Calculated properties

Q: What does r2SCAN+rVV10 give for the etch step (*O)SiF3 + NF3(g) → *ONF2 + SiF4(g) (NF3 breaking the last Si-O back bond; once the site has reacted with 1 HF) on amorphous SiO$_{2}$ slab carrying 4.1 F atoms per nm² of surface (at the Si atom initially coordinated to three F at 1.56, 1.57 and 1.57 Å and one O at 1.61 Å, breaking the 1.61 Å bond, 1.45 nm² supercell) (remark: not checked against measurements; a better way to the gas may need less; one patch of a glass that a learned potential made; one site of one small amorphous model; the surface is metastable, as it has a lower form)?
A: The E$_{des}$ of the gaseous product is 0.38 eV.